According to r2SCAN, NiFeF6 in R-3, No. 148 (remark: doubtful: the run may have ended in a false, metastable or unconverged electronic or spin state) has a mean distance to the nearest neighbour of 1.890 Å and a mean distance from the Fe site to its 6 nearest neighbours of 1.885 Å.